Calculated properties

single Ag_ad on Si(111) with all top-layer Si atoms singly F-terminated by transition-state theory on HSE06//r2SCAN+rVV10 with r2SCAN+rVV10's prefactor (remark: the same calculation in r2SCAN+rVV10 missed its lab check on barriers; an idealized termination; only a scale, as the barrier is under 3 kT) -> k_hop per path along the easiest direction (T = 250 °C) 1.4e+11 s⁻¹, k_hop per path along the easiest direction (T = 400 °C) 2.4e+11 s⁻¹